Simulation summary

We ran rev-vdW-DF2 on an ordered monolayer of the amine C18H39N (R-NH2 → RNH2*, R = octadecyl) on (100) face of bare copper (areal density 5.26 nm⁻², 2-molecule supercell) (remark: this kind of calculation missed its lab check; not every molecule is bonded to the surface) and found that its ML thickness (top atom of uncoated substrate to top atom of film, leaving out H) is 23.2 Å.